DFT results

| crystal | space group | case | functional | remark | result | experiment |
|---|---|---|---|---|---|---|
| gaseous Sb(SH)3 | - | name: tris(sulfanyl)antimony | ωB97M-V//ωB97X-D3(BJ) | - | S 3p AO contribution to the ionized MO (vertical ionization) 70 %; Sb 5p AO contribution to the ionized MO (vertical ionization) 18 %; Sb 5s AO contribution to the ionized MO (vertical ionization) 9 %; √⟨r²⟩ of the orbital emptied upon vertical ionization 2.3 Å | - |
| SiOCH model surface of methylated a-SiO2 (2.8 Si-CH3/nm², 1.4 OH/nm²) | - | H2 adsorbed on a full inhibitor layer of hexamethyldisilazane (bound by SiMe3(NHSiMe3) + H* → SiC3H9* + SiC3H11N; 0.7 per nm²), A = 1.45 nm², P = 10 Pa | transition-state theory on HSE06-D3(BJ)//r2SCAN+rVV10 | r2SCAN+rVV10 missed its lab check on layers' densities and losses; one patch of a glass that a learned potential made; the slab may have a lower form | log10 of the equilibrium fractional coverage by the intact molecule at 250 °C, ignoring reactions -7.7 | - |
| Al2O3 film on the In0.5Ga0.5As(110) substrate | - | As atom (bonded to 1 Al at 2.45 Å, 2 Ga at 2.57 Å and 1 In at 2.67 Å; 0.7 Å into the In0.5Ga0.5As from the interface) in a stack | PBEsol ΔSCF on HSE06 geometries | atoms' shifts narrowly missed their lab check; one small model of the interface; the alloy is an ordered stand-in | EB − ⟨EB⟩ for As 3d (average taken inside the In0.5Ga0.5As) 0.19 eV; initial-state ΔBE(As 3d) vs. mean line in the In0.5Ga0.5As interior 0.09 eV; final-state part of the As 3d CLS (vs. In0.5Ga0.5As interior mean) 0.10 eV | - |
| amorphous InGaZnO4 of low density (5.53 g/cm³) | - | Zn atom (bonded to 4 O; 3.80 Å from the defect) at interstitial H (charge -1; as a hydroxyl; nearest metals Zn at 2.4 Å, Zn at 2.4 Å, Ga at 2.5 Å, In at 2.9 Å and Ga at 2.9 Å) | HSE06 on r2SCAN geometries | such values missed their lab check; a learned potential made the glass; metals trap two of the electrons, and in HSE06 such forms are almost never as stable as charge +1; includes a lasting rearrangement of the glass; the sign means little, as η is near 1 | C_Q(⁶⁷Zn) -18.2 MHz | - |
| Σ3 (22-1)/(001)[1-10] asymmetric tilt grain boundary in fluorite NiSi2 | - | - | r2SCAN + Landauer transport | this method missed its lab check on pure metals' clean boundaries; may not be converged | specific resistance 3.07 fΩ m²; 1 − T̄ for electrons incident from the (22-1) grain (T̄ = mean transmission probability) 64.1 %; 1 − T̄ for electrons incident from the (001) grain (T̄ = mean transmission probability) 60.2 %; Landauer G/A 0.2024 ×10¹⁵ S/m² | - |
| ZnO | - | Si-on-Zn substitution, charge state +2, free-carrier scattering neglected, directionally averaged | PBEsol (partly with r2SCAN force constants) + T-matrix and Boltzmann transport | the same calculation in r2SCAN missed its lab check on dopants that give free carriers; the defect's scattering is probably a little low | critical defect density nc for a 10% loss of lattice thermal conductivity (LTC) at 300 K 2.4e+19 cm⁻³; critical defect density nc for a 50% loss of lattice thermal conductivity (LTC) at 300 K 3.5e+20 cm⁻³ | - |
| GaP | - | missing Ga atom, charge 0, spin 3/2, about Td symmetry, nucleus: Ga with 4 P at 2.36 Å, 5.95 Å from the atom with the most spin, mean of 12 alike | HSE06 hybrid DFT | the isotropic part lacks core polarization | isotropic hf interaction constant a of ⁶⁹Ga -0.81 MHz; ⁶⁹Ga anisotropic hyperfine parameter b (A∥ = a + 2b) 0.06 MHz | - |
| gaseous GeF4(NCMe) | - | name: (acetonitrile)tetrafluorogermanium | PBE0-D3(BJ)//ωB97X-D3(BJ) | not checked against measurements | ionization energy without geometry relaxation 12.76 eV; ionization energy (adiabatic, cation in loosely held pieces) 11.69 eV; EA (adiabatic, anion made up of loosely associated fragments) 1.75 eV; anion VDE (anion is a weakly bound complex of fragments) 4.29 eV | - |
| gaseous OsOCl2⁻ | - | doublet, anion of: dichlorooxoosmium | ωB97X-D3(BJ) | - | Os–O interatomic distance 1.682 Å; Os–Cl distance (center to ligand) 2.274 Å; angle subtended at Os by two Cl atoms 125 degrees; smallest chlorine–osmium–oxygen angle 117 degrees; maximum Cl-Os-O angle 118 degrees | - |
| Ti5Si3 | P63/mcm, #193 | (10-11) slab, outer planes as cut: TiSi/Ti/Si/Ti2 at depths of 0.0/0.3/0.4/1.0 Å | r2SCAN+rVV10//rev-vdW-DF2 | not checked against measurements | WF 4.06 eV | Ti5Si3 (P63/mcm): work function 3.71 eV |
| V_Si near the SiO2/Si(110) interface | - | 8.6 Å on the Si side of interface 1, site bonded to 4 Si atoms | HSE06 hybrid DFT | one site in one model; shallow levels aren't counted | equilibrium charge state at EF = E_VBM of Si 1 e; thermodynamically stable charge state for EF at the Si CBM -2 e | - |
| O vacancy near the SiO2/strained-Si0.5Ge0.5(001) interface, strain set by Si | - | 2-coordinated site (all Si) in amorphous SiO2, 0.7 Å away from interface 2 | HSE06 hybrid DFT | one site in one model; the carrier is trapped on other atoms nearby | M_tot (spin) for charge state -1 1 Bohr magnetons; R_min(Si-Si) across the vacancy (charge -1) 4.09 Å; largest Hirshfeld atomic magnetic moment, on Ge, in charge state -1 0.36 Bohr magnetons | - |
| dissociation of adsorbed cyclo[CH(O)CHCH2CH2CHCH] into cyclo[CH(O)CHCH2CHCHCH]* and H* on Rh(211) | - | - | rev-vdW-DF2 | - | transition-state C–H bond length for the bond being broken 1.38 Å; transition-state imaginary-mode wavenumber with immobile slab atoms, sign dropped 500 cm-1; q_Bader(ads) at the TS -0.65 e; ZPE correction to Ea,fwd -0.12 eV | - |
| Bi interstitial in a-Si3N4 | - | Fermi level in the centre of the gap | PBEsol on r2SCAN geometries | not checked against measurements; a learned potential made the glass; the guest binds to a flaw of the glass in some cells | q of the most stable charge state 1 e | - |
| Si(NH2)2(OH)-N(SiH3)2 + H2O reaction in aqueous solution (Si–N cleavage, silicon nitride cluster model) | - | alt. to lowest path found, associative mechanism, pure H₂O, 3 additional explicit H₂O | LC-ωPBE-D3(BJ)/SMD//B3LYP-D4 | this method missed its lab check; ωB97M-V's Si-N barriers are far below those from measured etch rates | overall free-energy barrier ΔG‡ (25 °C, largest climb from the reactants or any earlier minimum) 79.6 kJ/mol | - |
| individual Li atom on a free-standing 1H-MoS2 membrane with a hole of one Mo atom and the six S atoms bonded to it | - | - | r2SCAN+rVV10 | not checked against measurements; the empty opening is metastable; leaving the opening costs more | activation energy for penetration of the sheet from the site where it lands 0.06 eV | - |
| monoclinic Hf0.5Zr0.5O2 (P21/c) alloyed with Si at 6.25% of the metal sites | - | fully relaxed Hf15Zr15Si2O64 supercell, one special quasi-random structure | HSE06 hybrid DFT | - | direction-averaged clamped-strain static permittivity 17.7; smallest principal static relative permittivity, strain-clamped 15.2; ε2^S (static, ε1^S ≤ ε2^S ≤ ε3^S, principal values) 17.9; largest principal low-frequency dielectric constant, clamped (fixed strain) 19.9 | - |
| MoSe2–WSe2–MoSe2 trilayer slab with atomic planes in the sequence AbA BcB CaC from bottom to top | - | atomic planes listed from the bottom, A/B/C for anions, layers strained to share one in-plane unit cell | optB86b-vdW | not checked against measurements | energy of the valence band top measured from the vacuum level above -5.214 eV; CBM energy referenced to the top-surface vacuum level -4.153 eV | - |
| the Cu adatom on fcc Cu(111) | - | in a larger cell of 150 sites, ideal cut | r2SCAN meta-GGA | this method missed its lab check | migration energy Em 0.05 eV | - |
| gas-phase reaction ZnH(SMe) → Zn + MeSH | - | - | PBE0-D3(BJ) | - | size of the imaginary frequency along the reaction coordinate at the transition state 894 cm-1; length of the Zn-H bond being cleaved at the first-order saddle point 1.618 Å; length of the Zn-S bond being cleaved at the first-order saddle point 2.391 Å; r‡(S···H), forming 2.102 Å | - |
| amorphous TiO2 with 4.1×10¹⁴ OH/cm² | - | reaction OH* + BuSH → SBu* + H2O (BuSH = butanethiol), A = 1.46 nm², P = 10 Pa | transition-state theory on r2SCAN+rVV10 | this method missed its lab check on sticking probabilities; one patch of a glass that a learned potential made | Arrhenius activation energy Ea with the adsorbed state as initial state, T = 250 °C 0.26 eV; log10 A (s⁻¹), reaction from the adsorbed state, 250 °C 11.8; lg(k/s⁻¹) for the reaction starting from the adsorbed state, 250 °C 9.3; log10 of the reaction probability per impingement at T = 250 °C -2.3 | - |
| gas-phase dissociation Si(tBu)Cl3⁺ → SiCl3 + tBu⁺ | - | - | ωB97M-V//ωB97X-D3(BJ) | not checked against measurements | dissociation energy (T = 0 K) 0.90 eV | - |
| gaseous Zn(OH)(dmap) | - | name: (1-dimethylamino-2-propoxo)(hydroxo)zinc | ωB97X-D3(BJ) | - | zero-point energy 5.082 eV | - |
| clean TiN(100) surface | - | MoF6 adsorbed on a full inhibitor layer of pyridine (bound by pyridine → C5H4N* + ½ H2; 4.5 per nm²), less one molecule per cell,, 1.78 nm² supercell | transition-state theory on r2SCAN+rVV10 | not checked against measurements; it binds more strongly between the inhibitors; its electronic state is in doubt; the adsorbed precursor is ionized, so this holds only at about one per cell; with estimated vibrations | log10(ν_des / s⁻¹) for desorption of the intact molecule at 400 °C 15.3 | - |